DFT results

r2SCAN+U fit to orders, Monte Carlo gives Mn2CrF6 in C2/m (transition: Curie) a Curie temperature by the fit to orders of 20 K.
r2SCAN+D4 predicts that Cu3(TeO3)2F2 in C2/m has a volume of 14 Å³/atom.
r²SCAN predicts that CoPd2AuSn4 in P2/m has a formation energy of -0.3 eV/atom.
r²SCAN predicts that MnFe2B3 in P2_1/c has a formation energy of -0.3 eV/atom.
r²SCAN gives NbV6Ge4As2 in P6/mmm a net magnetic moment of 0.0 μB/atom.
r2SCAN+rVV10 predicts that NaRhP in P4/nmm has a net magnetic moment of 0.0 μB/atom.
r²SCAN predicts that ScMnCo4 in P-6m2 has a volume of 13 Å³/atom.
r²SCAN predicts that VWRh6B2 in Fm-3m has a formation energy of -0.1 eV/atom.
r²SCAN predicts that MnFeCu2P2 in P4_222 has a volume of 14 Å³/atom.
r²SCAN predicts that DyO(OH) in P-42_1m has a density of 7.77 g/cm³ and an energy above competing phases of -31 meV/atom. In the lab, DyO(OH) (monoclinic, P21/m) shows a density of 7170 kg/m³.
HSE predicts that Rb2TiO3 in Cmcm has a theoretical band gap of 5.2 eV.
HSE predicts that DyB3O6 in P1 (remark: 4f levels left out) has a theoretical band gap of 7.0 eV.
r2SCAN+rVV10 gives Y8Ge3I8 in P-1 a volume of 33 Å³/atom.
r2SCAN+U+rVV10 gives Rb2V2HCl5 in Amm2 a density of 3.10 g/cm³.
r²SCAN predicts that Mn5RhPd2 in R-3m has a formation energy of -0.3 eV/atom.
r²SCAN predicts that chalcopyrite AgGaSe2 in I-42d has a density of 5.60 g/cm³, an energy above competing phases of -39 meV/atom and a cohesive energy of 3.23 eV/atom. As measured, AgGaSe2 (I-42d) has a density of 5.84 g/cm³ (chalcopyrite, X-ray) and a cohesive energy of 3.651 eV per atom (mass spectrometry).
HSE predicts that BaMgAs2S5 in C2 has a theoretical band gap of 3.0 eV.
HSE gives CsBO2 in Fd-3m a formation energy of -1.7 eV/atom. Measurements on CsBO2 (R-3c) find a formation enthalpy of -972 kJ/mol (298 K).
r²SCAN gives Hg2ReO4(OH) in P-1 a volume of 17 Å³/atom.
PBEsol+DMFT at 600 K with a fixed double counting gives TiCrGe in P-62m (double counting: fixed, kelvin: 600) a magnetic ions' share of the states at the poorer edge of the gap by DMFT, taken as 0 if there is no gap or a wide band sets it of 0.0 %.
r2SCAN+rVV10 gives Na2BaSnS4 in I-42m an energy above competing phases of 13 meV/atom.
GW (G₀W₀@r2SCAN) predicts that Cs2NbOBr5 in P4/nmm has a theoretical band gap of 3.9 eV.
r²SCAN gives LaCu4Mn3O12 in Im-3 a net magnetic moment of 0.0 μB/atom.
r²SCAN gives TmMn4Ge2 in P42/mnm (remark: 4f moments left out) a largest atomic moment of 3.57 μB, a magnetisation of 0.00 T, a size of the spin polarisation at Fermi level of 0.0 % and a lead of parallel spins over the best other order of -218.3 meV per magnetic atom.